Relaxed structures from a DFT study of Ti substituting for Ni at the (111) twin boundary in MnP-type NiSi

They can include metastable forms and reference structures, such as a clean host or a free molecule. Learned potentials proposed many of the starting structures, and made any amorphous part.

A slab (119 Ni, 120 Si and 1 Ti atoms), relaxed in r2SCAN with the first 42 atoms held:
240
Lattice="10.3848 6.2326 0 -7.9396 6.2326 0 0 0 37.08" pbc="T T F"
Si -6.46 6.604 17.323
Si -0.352 6.603 17.323
Si 5.756 6.603 17.323
Ni -4.723 5.061 17.432
Ni 1.385 5.062 17.432
Ni 7.494 5.061 17.432
Si -2.501 4.282 17.643
Si 3.607 4.282 17.643
Si 1.776 10.515 17.643
Ni 2.162 2.571 17.686
Si -0.055 3.265 17.675
Ni 0.33 8.804 17.686
Ni 6.438 8.804 17.686
Si -1.886 9.498 17.675
Si 4.222 9.498 17.675
Si -4.05 7.264 17.844
Si 2.059 7.263 17.844
Si 8.167 7.263 17.844
Ni 0.085 1.333 18.978
Ni -0.811 5.036 18.977
Ni 5.298 5.035 18.977
Ni -1.746 7.565 18.978
Ni 4.362 7.565 18.978
Ni 3.466 11.268 18.977
Si -4.04 7.27 20.108
Si 2.068 7.269 20.108
Si 8.176 7.269 20.108
Ni 2.168 2.575 20.275
Si -0.048 3.268 20.272
Si -2.494 4.283 20.309
Si 3.614 4.283 20.309
Ni 0.337 8.808 20.275
Ni 6.445 8.808 20.275
Si -1.879 9.5 20.272
Si 4.229 9.5 20.272
Si 1.783 10.516 20.309
Ni -4.713 5.064 20.511
Ni 1.395 5.064 20.511
Ni 7.504 5.064 20.511
Si -6.449 6.605 20.629
Si -0.341 6.605 20.629
Si 5.767 6.605 20.629
Ni -1.008 0.98 6.476
Ni -2.84 7.396 6.549
Ni 3.317 7.268 6.565
Ni -1.705 4.919 6.854
Ni 2.58 11.159 6.871
Si 0.483 5.245 7.197
Si -5.623 5.273 7.203
Si 6.635 5.235 7.27
Si -1.802 2.811 7.446
Si 0.685 1.874 7.515
Si -1.087 8.182 7.534
Si 4.992 8.229 7.538
Si 2.485 9.058 7.505
Si 4.257 2.947 7.587
Ni 2.096 3.597 7.627
Ni -3.938 3.683 7.607
Ni 0.335 9.897 7.621
Ni 7.118 7.378 7.825
Ni 1.064 7.346 7.887
Ni -5.078 7.394 7.892
Si 2.815 5.7 7.977
Si -3.347 5.864 8.03
Si 8.893 5.851 8.101
Ni 5.021 6.197 8.682
Ni -7.143 6.204 8.842
Ni -1.042 6.227 8.799
Ni -0.164 3.689 8.908
Ni 5.981 3.725 8.94
Ni 4.152 9.963 8.942
Si -4.001 4.046 9.79
Si 2.09 4.015 9.792
Si 0.277 10.262 9.812
Ni -2.267 2.526 9.905
Ni 2.03 8.758 9.933
Ni 3.866 2.532 9.957
Si 0.001 1.756 10.123
Si -5.469 6.999 10.127
Si 0.635 6.978 10.114
Si 6.727 6.962 10.06
Si -1.811 7.989 10.116
Si 4.281 7.976 10.085
Ni -3.227 6.224 10.315
Ni 2.869 6.211 10.271
Ni 8.99 6.216 10.357
Si -1.513 4.668 10.473
Si 4.603 4.697 10.457
Si 2.762 10.891 10.503
Ni -5.389 4.997 11.277
Ni 0.716 4.983 11.281
Ni 6.829 4.995 11.289
Ni 1.693 2.503 11.54
Ni -0.133 8.729 11.54
Ni 5.966 8.723 11.503
Si -2.165 2.803 12.197
Si 3.955 2.826 12.224
Si 2.123 9.047 12.22
Ni -2.274 7.527 12.442
Ni 3.836 7.518 12.425
Ni -0.44 1.291 12.452
Si -3.675 5.758 12.604
Si 2.436 5.756 12.585
Si 8.541 5.76 12.624
Si -6.132 6.747 12.675
Si -0.028 6.737 12.666
Si 6.085 6.75 12.659
Ni -1.433 4.977 12.783
Ni 4.682 4.992 12.78
Ni 2.851 11.216 12.8
Si 0.276 3.45 13.029
Si -1.549 9.688 13.031
Si 4.566 9.68 13.012
Ni -3.559 3.755 13.731
Ni 2.547 3.764 13.737
Ni 0.717 9.99 13.743
Ni -4.407 7.507 13.994
Ni 1.698 7.503 13.984
Ni 7.805 7.509 13.991
Si -0.322 1.559 14.737
Si -2.152 7.791 14.732
Si 3.952 7.788 14.723
Ni -6.543 6.264 14.981
Ni -0.436 6.263 14.978
Ni 5.671 6.267 14.976
Si -1.846 4.517 15.081
Si 4.266 4.521 15.08
Si 2.432 10.752 15.09
Si -4.31 5.5 15.17
Si 1.8 5.505 15.17
Si 7.906 5.506 15.176
Ni 0.404 3.724 15.31
Ni -1.424 9.953 15.313
Ni 4.68 9.952 15.3
Si 2.116 2.202 15.48
Si 0.287 8.43 15.48
Si 6.392 8.435 15.479
Ni -1.718 2.548 16.221
Ni -3.549 8.781 16.218
Ni 2.561 8.779 16.218
Ni -2.575 6.266 16.492
Ni 3.536 6.267 16.494
Ni 9.645 6.268 16.499
Ni -2.562 6.269 21.449
Ni 3.546 6.27 21.452
Ni 9.655 6.269 21.456
Ni -1.708 2.549 21.735
Ni -3.54 8.783 21.733
Ni 2.568 8.787 21.736
Si 2.129 2.196 22.48
Si 0.29 8.437 22.473
Si 6.403 8.437 22.477
Ni 0.418 3.717 22.632
Ni -1.418 9.956 22.639
Ni 4.691 9.959 22.641
Si -4.3 5.51 22.777
Si 1.804 5.505 22.768
Si 7.918 5.503 22.776
Si -1.834 4.521 22.866
Si 4.273 4.523 22.864
Si 2.445 10.758 22.88
Ni -6.533 6.266 22.986
Ni -0.429 6.266 22.97
Ni 5.683 6.267 22.97
Si -0.312 1.557 23.223
Si -2.148 7.79 23.217
Si 3.969 7.797 23.215
Ni -4.403 7.503 23.976
Ni 1.708 7.514 23.952
Ni 7.821 7.507 23.956
Ni -3.552 3.767 24.215
Ni 2.557 3.754 24.212
Ni 0.73 9.995 24.214
Si 0.297 3.442 24.92
Si -1.54 9.688 24.924
Si 4.57 9.693 24.931
Ni 4.689 4.988 25.149
Ni -1.416 4.984 25.163
Ni 2.862 11.221 25.2
Si 2.438 5.764 25.302
Si -6.117 6.745 25.314
Si -0.016 6.749 25.274
Si 6.096 6.754 25.279
Si -3.659 5.758 25.358
Si 8.549 5.759 25.351
Ni -0.428 1.29 25.523
Ni -2.259 7.525 25.506
Ni 3.847 7.532 25.499
Si -2.149 2.815 25.723
Si 3.956 2.81 25.748
Si 2.124 9.049 25.743
Ni 1.703 2.499 26.448
Ni -0.134 8.73 26.423
Ni 5.988 8.751 26.43
Ni 0.724 4.986 26.635
Ni -5.368 4.982 26.691
Ni 6.835 4.992 26.667
Si 4.586 4.68 27.437
Si -1.518 4.692 27.47
Ni 2.87 6.234 27.54
Si 2.801 10.911 27.535
Ni -3.233 6.226 27.635
Ni 9.003 6.213 27.639
Si 0.03 1.73 27.847
Si 6.747 6.978 27.84
Si -1.826 7.985 27.829
Si 4.313 7.965 27.827
Si -5.466 6.974 27.916
Si 0.606 6.957 27.857
Ni -2.244 2.505 27.998
Ni 3.852 2.547 28.043
Ni 2.018 8.732 28.012
Si 0.319 10.292 28.144
Si -3.963 4.057 28.194
Si 2.126 4.077 28.161
Ni -0.123 3.733 28.942
Ni 5.996 3.743 28.933
Ni 5.058 6.185 29.13
Ni 4.161 9.89 29.071
Ni -1.109 6.207 29.233
Ni -7.182 6.221 29.288
Si 2.727 5.984 29.805
Si 8.983 5.843 30.014
Si -3.226 5.864 30.011
Ni 7.13 7.316 30.108
Ni -5.044 7.429 30.144
Ni 0.947 7.385 30.1
Ni -3.927 3.595 30.348
Ni 0.36 9.81 30.288
Si 0.637 2.024 30.403
Si -1.775 2.752 30.351
Ni 2.187 3.701 30.356
Si -1.283 8.217 30.384
Si 2.462 9.012 30.368
Si 4.376 2.96 30.51
Si 4.923 8.108 30.514
Si 0.499 5.223 30.647
Si -5.494 5.258 30.625
Si 6.742 5.12 30.723
Ti 4.484 5.631 31.457

A slab (120 Ni and 120 Si atoms), relaxed in r2SCAN with the first 42 atoms held:
240
Lattice="10.3848 6.2326 0 -7.9396 6.2326 0 0 0 37.08" pbc="T T F"
Si -6.46 6.604 17.323
Si -0.352 6.603 17.323
Si 5.756 6.603 17.323
Ni -4.723 5.061 17.432
Ni 1.385 5.062 17.432
Ni 7.494 5.061 17.432
Si -2.501 4.282 17.643
Si 3.607 4.282 17.643
Si 1.776 10.515 17.643
Ni 2.162 2.571 17.686
Si -0.055 3.265 17.675
Ni 0.33 8.804 17.686
Ni 6.438 8.804 17.686
Si -1.886 9.498 17.675
Si 4.222 9.498 17.675
Si -4.05 7.264 17.844
Si 2.059 7.263 17.844
Si 8.167 7.263 17.844
Ni 0.085 1.333 18.978
Ni -0.811 5.036 18.977
Ni 5.298 5.035 18.977
Ni -1.746 7.565 18.978
Ni 4.362 7.565 18.978
Ni 3.466 11.268 18.977
Si -4.04 7.27 20.108
Si 2.068 7.269 20.108
Si 8.176 7.269 20.108
Ni 2.168 2.575 20.275
Si -0.048 3.268 20.272
Si -2.494 4.283 20.309
Si 3.614 4.283 20.309
Ni 0.337 8.808 20.275
Ni 6.445 8.808 20.275
Si -1.879 9.5 20.272
Si 4.229 9.5 20.272
Si 1.783 10.516 20.309
Ni -4.713 5.064 20.511
Ni 1.395 5.064 20.511
Ni 7.504 5.064 20.511
Si -6.449 6.605 20.629
Si -0.341 6.605 20.629
Si 5.767 6.605 20.629
Ni -1.01 0.982 6.475
Ni 3.317 7.269 6.564
Ni -2.84 7.397 6.551
Ni -1.706 4.92 6.854
Ni 2.58 11.161 6.871
Si 0.482 5.246 7.196
Si -5.624 5.274 7.203
Si 6.635 5.236 7.27
Si -1.802 2.812 7.446
Si 0.684 1.875 7.515
Si -1.087 8.184 7.534
Si 4.991 8.23 7.538
Si 2.485 9.059 7.505
Si 4.256 2.949 7.586
Ni 2.095 3.598 7.627
Ni -3.938 3.684 7.607
Ni 0.335 9.899 7.62
Ni 7.118 7.38 7.825
Ni 1.064 7.347 7.887
Ni -5.078 7.395 7.892
Si 2.815 5.7 7.977
Si -3.348 5.865 8.03
Si 8.893 5.853 8.101
Ni 5.021 6.198 8.681
Ni -7.143 6.205 8.843
Ni -1.043 6.228 8.798
Ni -0.164 3.69 8.908
Ni 5.981 3.726 8.94
Ni 4.152 9.964 8.942
Si -4.002 4.047 9.79
Si 2.09 4.016 9.791
Si 0.277 10.263 9.812
Ni -2.268 2.527 9.905
Ni 2.03 8.759 9.933
Ni 3.866 2.533 9.957
Si 0 1.757 10.123
Si -5.469 6.999 10.127
Si 0.635 6.979 10.114
Si 6.726 6.963 10.06
Si -1.811 7.99 10.116
Si 4.281 7.977 10.085
Ni -3.227 6.225 10.316
Ni 2.869 6.212 10.271
Ni 8.99 6.217 10.357
Si -1.513 4.67 10.472
Si 4.602 4.698 10.456
Si 2.761 10.891 10.503
Ni -5.39 4.998 11.276
Ni 0.716 4.984 11.281
Ni 6.829 4.996 11.289
Ni 1.693 2.504 11.54
Ni -0.133 8.73 11.54
Ni 5.966 8.723 11.503
Si -2.165 2.804 12.197
Si 3.955 2.826 12.224
Si 2.123 9.047 12.22
Ni -2.274 7.528 12.442
Ni 3.836 7.519 12.425
Ni -0.44 1.292 12.452
Si -3.675 5.759 12.604
Si 2.436 5.757 12.585
Si 8.541 5.76 12.624
Si -6.132 6.748 12.675
Si -0.028 6.738 12.666
Si 6.085 6.751 12.659
Ni -1.433 4.978 12.782
Ni 4.682 4.993 12.78
Ni 2.851 11.216 12.8
Si 0.276 3.451 13.029
Si -1.549 9.688 13.03
Si 4.566 9.681 13.012
Ni -3.559 3.756 13.731
Ni 2.547 3.764 13.737
Ni 0.717 9.99 13.743
Ni -4.407 7.507 13.994
Ni 1.698 7.503 13.984
Ni 7.804 7.51 13.991
Si -0.323 1.559 14.737
Si -2.152 7.791 14.732
Si 3.952 7.788 14.723
Ni -6.544 6.265 14.981
Ni -0.436 6.263 14.978
Ni 5.671 6.268 14.976
Si -1.846 4.518 15.081
Si 4.266 4.521 15.08
Si 2.432 10.752 15.09
Si -4.31 5.5 15.17
Si 1.8 5.505 15.17
Si 7.906 5.507 15.176
Ni 0.404 3.724 15.31
Ni -1.424 9.954 15.314
Ni 4.679 9.953 15.3
Si 2.116 2.203 15.48
Si 0.287 8.43 15.48
Si 6.391 8.435 15.479
Ni -1.718 2.548 16.221
Ni -3.549 8.782 16.218
Ni 2.561 8.779 16.218
Ni -2.575 6.266 16.492
Ni 3.536 6.267 16.494
Ni 9.645 6.268 16.5
Ni -2.559 6.27 21.45
Ni 3.546 6.269 21.453
Ni 9.656 6.271 21.451
Ni -1.707 2.55 21.735
Ni -3.538 8.783 21.733
Ni 2.569 8.784 21.734
Si 2.129 2.202 22.479
Si 0.296 8.432 22.476
Si 6.405 8.432 22.477
Ni 0.418 3.72 22.639
Ni -1.414 9.955 22.634
Ni 4.696 9.956 22.632
Si -4.299 5.509 22.773
Si 1.81 5.503 22.777
Si 7.918 5.505 22.773
Si -1.832 4.522 22.867
Si 4.275 4.521 22.871
Si 2.446 10.758 22.866
Ni -6.533 6.268 22.979
Ni -0.425 6.265 22.977
Ni 5.683 6.264 22.976
Si -0.312 1.558 23.22
Si -2.142 7.793 23.216
Si 3.968 7.793 23.213
Ni -4.396 7.508 23.964
Ni 1.714 7.505 23.959
Ni 7.818 7.503 23.963
Ni -3.551 3.763 24.21
Ni 2.56 3.76 24.22
Ni 0.73 9.994 24.206
Si 0.301 3.449 24.93
Si -1.535 9.684 24.922
Si 4.57 9.685 24.917
Ni -1.412 4.987 25.162
Ni 4.69 4.981 25.171
Ni 2.861 11.222 25.167
Si -3.656 5.762 25.341
Si -6.114 6.746 25.295
Si -0.003 6.742 25.286
Si 6.098 6.74 25.289
Si 2.451 5.76 25.35
Si 8.553 5.754 25.35
Ni -0.427 1.286 25.513
Ni -2.252 7.524 25.504
Ni 3.854 7.525 25.502
Si -2.142 2.817 25.72
Si 3.96 2.808 25.743
Si 2.131 9.051 25.726
Ni 1.706 2.498 26.443
Ni -0.122 8.733 26.422
Ni 5.985 8.733 26.421
Ni -5.365 4.981 26.654
Ni 0.745 4.984 26.67
Ni 6.84 4.979 26.666
Si -1.506 4.67 27.467
Si 4.601 4.673 27.481
Si 2.771 10.924 27.475
Ni -3.212 6.214 27.622
Ni 2.887 6.215 27.638
Ni 8.991 6.212 27.639
Si 0.03 1.72 27.835
Si 0.628 6.973 27.843
Si -1.81 7.977 27.826
Si 4.301 7.972 27.815
Si -5.474 6.949 27.872
Si 6.743 6.961 27.85
Ni -2.242 2.502 27.987
Ni 3.864 2.503 28.022
Ni 2.023 8.75 27.993
Si -3.957 4.051 28.159
Si 2.155 4.054 28.183
Si 0.296 10.284 28.172
Ni -0.091 3.713 28.937
Ni 4.177 9.957 28.932
Ni 5.993 3.707 28.991
Ni -1.059 6.179 29.211
Ni 5.046 6.243 29.192
Ni -7.19 6.2 29.257
Si 8.969 5.848 30.02
Si -3.212 5.876 29.995
Si 2.874 5.93 30.029
Ni -5.088 7.326 30.107
Ni 1.036 7.348 30.079
Ni 7.149 7.338 30.081
Si -1.738 2.729 30.343
Ni -3.875 3.608 30.323
Si 2.535 8.979 30.346
Ni 0.389 9.831 30.32
Si 0.64 1.981 30.389
Ni 2.226 3.615 30.355
Si -1.171 8.162 30.373
Si 4.918 8.224 30.388
Si -3.54 8.85 30.46
Si -5.502 5.18 30.599
Si 0.594 5.199 30.582
Si 6.683 5.203 30.718
Ni 4.508 4.729 31.009
